DFT results

When an In atom (bonded to 5 O; to 6 O without the defect; 3.99 Å from the defect) at interstitial H (charge -1; as H on metal; nearest metals In at 1.8 Å, Zn at 2.1 Å, Ga at 2.7 Å, Zn at 3.1 Å and Ga at 3.5 Å) in amorphous In-Ga-Zn oxide (In:Ga:Zn = 3:2:1) is calculated with r2SCAN meta-GGA (remark: such values missed their lab check, which had only other elements; a learned potential made the glass; usually not the lowest form at this charge), the quadrupole coupling C_Q of ¹¹⁵In is 217 MHz and the field-gradient asymmetry η is 0.38.
When an In atom (bonded to 6 O; 3.83 Å from the defect) at an O vacancy (charge +2; the missing O was bonded to 2 In and 1 Ga; nearest metals Ga at 2.3 Å, In at 2.5 Å, In at 2.5 Å, Ga at 2.6 Å and In at 2.9 Å) in amorphous In-Ga oxide (In:Ga = 3:1) is calculated with LAK on r2SCAN geometries (remark: such values missed their lab check, which had only other elements; a learned potential made the glass), the quadrupole coupling C_Q of ¹¹⁵In is 71 MHz.
We ran HSE06 on r2SCAN geometries on an In atom (bonded to 4 O; 2.57 Å from the defect) at an O vacancy (charge +2; the missing O was bonded to 2 In and 2 Zn; nearest metals Zn at 2.2 Å, In at 2.2 Å, Zn at 2.6 Å, In at 2.6 Å and Ga at 3.3 Å) in amorphous InGaZnO_x (In/Ga/Zn molar ratio 5/1/6) (remark: such values missed their lab check, which had only other elements; a learned potential made the glass; the sign means little, as η is near 1) and found that its quadrupole coupling C_Q of ¹¹⁵In is 286 MHz.
We ran HSE06 on r2SCAN geometries on an In atom (bonded to 5 O; 3.99 Å from the defect) at interstitial H (charge +1; as a hydroxyl; nearest metals Zn at 2.4 Å, In at 2.5 Å, In at 2.6 Å, In at 2.7 Å and Zn at 2.8 Å) in amorphous InZnO_x (In/Zn = 2/1) (remark: such values missed their lab check, which had only other elements; a learned potential made the glass; the sign means little, as η is near 1) and found that its quadrupole coupling C_Q of ¹¹⁵In is 160 MHz.
When an In atom (neighbours O at 2.07, 2.09, 2.09, 2.13 and 2.27 Å; nearest metal Zn at 3.03 Å; 2.8 Å from the defect) at interstitial H (charge +1; as a hydroxyl; nearest metals Zn at 2.4 Å, Zn at 2.5 Å, Zn at 2.7 Å, In at 2.8 Å and Zn at 3.0 Å) in amorphous In-Zn oxide (In:Zn = 1:3) is calculated with LAK on r2SCAN geometries (remark: such values missed their lab check, which had only other elements; a learned potential made the glass), the quadrupole coupling C_Q of ¹¹⁵In is 291 MHz and the field-gradient asymmetry η is 0.36.
We ran HSE06 on r2SCAN geometries on an In atom (bonded to 4 O; to 5 O without the defect; 3.43 Å from the defect) at interstitial H (charge +1; as a hydroxyl; nearest metals Ga at 2.4 Å, In at 2.5 Å, Ga at 2.5 Å, Ga at 2.8 Å and Ga at 3.0 Å) in amorphous InGaZnO_x (In/Ga/Zn molar ratio 2/3/1) (remark: such values missed their lab check, which had only other elements; a learned potential made the glass; includes a lasting rearrangement of the glass; the sign means little, as η is near 1) and found that its quadrupole coupling C_Q of ¹¹⁵In is 161 MHz.
When an In atom (bonded to 5 O at 2.08 to 2.29 Å) in amorphous In-Ga-Zn oxide (In:Ga:Zn = 1:1:2) (defect-free, quenched sample 8) is calculated with r2SCAN meta-GGA (remark: such values missed their lab check, which had only other elements; a learned potential made the glass), the quadrupole coupling C_Q of ¹¹⁵In is 242 MHz and the field-gradient asymmetry η is 0.60.
When an In atom (with a share of the trapped electrons; neighbours O at 2.09, 2.14, 2.22 and 2.40 Å; nearest metal In at 2.76 Å; 2.55 Å from the defect) at interstitial H (charge -1; as a hydroxyl; nearest metals Ga at 2.5 Å, In at 2.5 Å, In at 2.9 Å, In at 2.9 Å and Ga at 2.9 Å) in amorphous In-Ga oxide (In:Ga = 2:1) is calculated with LAK on r2SCAN geometries (remark: such values missed their lab check, which had only other elements; a learned potential made the glass; metals trap two of the electrons, and in HSE06 such forms are almost never as stable as charge +1; includes a lasting rearrangement of the glass), the quadrupole coupling C_Q of ¹¹⁵In is 349 MHz and the field-gradient asymmetry η is 0.66.
When an In atom (bonded to 5 O; 2.89 Å from the defect) at interstitial H (charge -1; as a hydroxyl; nearest metals Ga at 2.4 Å, Ga at 2.5 Å, Ga at 2.8 Å, In at 2.9 Å and In at 3.2 Å) in amorphous InGaO_x (In/Ga = 1/2) is calculated with r2SCAN meta-GGA (remark: such values missed their lab check, which had only other elements; a learned potential made the glass; metals trap two of the electrons, and in HSE06 such forms are almost never as stable as charge +1; includes a lasting rearrangement of the glass), the quadrupole coupling C_Q of ¹¹⁵In is 152 MHz and the field-gradient asymmetry η is 0.67.
We ran LAK on r2SCAN geometries on an In atom (bonded to 6 O; 3.60 Å from the defect) at an O vacancy (charge +2; the missing O was bonded to 4 In; nearest metals In at 2.3 Å, In at 2.5 Å, In at 2.5 Å, In at 3.1 Å and In at 3.6 Å) in amorphous InGaZnO_x (In/Ga/Zn molar ratio 10/1/1) (remark: such values missed their lab check, which had only other elements; a learned potential made the glass) and found that its quadrupole coupling C_Q of ¹¹⁵In is -189 MHz.
We ran HSE06 on r2SCAN geometries on an In atom (bonded to 5 O; to 6 O without the defect; 2.94 Å from the defect) at an O vacancy holding two H (charge +2; as one H on metal and a hydroxyl; the missing O was bonded to 2 In and 1 Ga; nearest metals Ga at 1.7 Å, In at 2.3 Å, In at 2.9 Å, In at 3.3 Å and Zn at 3.4 Å) in amorphous InGaZnO_x (In/Ga/Zn molar ratio 3/1/1) (remark: such values missed their lab check, which had only other elements; a learned potential made the glass; includes a lasting rearrangement of the glass; the sign means little, as η is near 1) and found that its quadrupole coupling C_Q of ¹¹⁵In is 194 MHz.
When an In atom (bonded to 5 O; 3.77 Å from the defect) at an O vacancy with one H 2.3 Å away (charge -1; as H on metal; the missing O was bonded to 2 In and 2 Zn; the metals nearest to the vacant site are Zn at 1.6 Å, In at 1.8 Å, Zn at 1.9 Å, In at 2.3 Å and Ga at 3.4 Å) in amorphous InGaZnO4 (cooled at 270 K/ps) is calculated with LAK on r2SCAN geometries (remark: such values missed their lab check, which had only other elements; a learned potential made the glass; it may ionize in a larger cell; metals trap two of the electrons, and in HSE06 such forms are almost never as stable as charge +1; the sign means little, as η is near 1), the quadrupole coupling C_Q of ¹¹⁵In is -262 MHz.
We ran LAK on r2SCAN geometries on an In atom (with a share of the trapped electrons; neighbours O at 2.15, 2.25 and 2.48 Å; nearest metal Zn at 2.71 Å; 2.31 Å from the defect) at an O vacancy holding one H (charge -1; as H on metal; the missing O was bonded to 2 In and 2 Zn; nearest metals Zn at 1.8 Å, Zn at 2.0 Å, In at 2.3 Å, In at 2.7 Å and Zn at 3.4 Å) in amorphous In-Zn oxide (In:Zn = 1:5) (remark: such values missed their lab check, which had only other elements; a learned potential made the glass; it may ionize in a larger cell; metals trap two of the electrons, and in HSE06 such forms are almost never as stable as charge +1) and found that its quadrupole coupling C_Q of ¹¹⁵In is 271 MHz and its field-gradient asymmetry η is 0.54.
We ran r2SCAN meta-GGA on an In atom (with a share of the trapped electrons; neighbours O at 2.17, 2.20 and 2.42 Å; nearest metal Ga at 3.08 Å; 2.93 Å from the defect) at interstitial H (charge -1; as a hydroxyl; nearest metals In at 2.6 Å, In at 2.6 Å, Zn at 2.8 Å, In at 2.9 Å and Zn at 3.1 Å) in amorphous In-Ga-Zn oxide (In:Ga:Zn = 2:1:2) (remark: such values missed their lab check, which had only other elements; a learned potential made the glass; it may ionize in a larger cell; metals trap two of the electrons, and in HSE06 such forms are almost never as stable as charge +1) and found that its quadrupole coupling C_Q of ¹¹⁵In is -297 MHz and its field-gradient asymmetry η is 0.70.
We ran HSE06 on r2SCAN geometries on an In atom (bonded to 6 O; 3.66 Å from the defect) at an O vacancy (charge 0; the missing O was bonded to 4 Zn; nearest metals Zn at 1.6 Å, Zn at 1.7 Å, Zn at 1.8 Å, Zn at 2.4 Å and Zn at 3.4 Å) in amorphous InZnO_x (In/Zn = 1/2) (remark: such values missed their lab check, which had only other elements; a learned potential made the glass; the sign means little, as η is near 1) and found that its quadrupole coupling C_Q of ¹¹⁵In is -237 MHz.
When an In atom (with a share of the trapped electrons; neighbours O at 2.20, 2.22, 2.23 and 2.48 Å; nearest metal Ga at 2.67 Å; 2.86 Å from the defect) at interstitial H (charge -1; as a hydroxyl; nearest metals In at 2.5 Å, In at 2.5 Å, Zn at 2.9 Å, In at 2.9 Å and Zn at 3.0 Å) in amorphous In-Ga-Zn oxide (In:Ga:Zn = 2:1:3) is calculated with r2SCAN meta-GGA (remark: such values missed their lab check, which had only other elements; a learned potential made the glass; metals trap two of the electrons, and in HSE06 such forms are almost never as stable as charge +1; includes a lasting rearrangement of the glass), the quadrupole coupling C_Q of ¹¹⁵In is 275 MHz and the field-gradient asymmetry η is 0.26.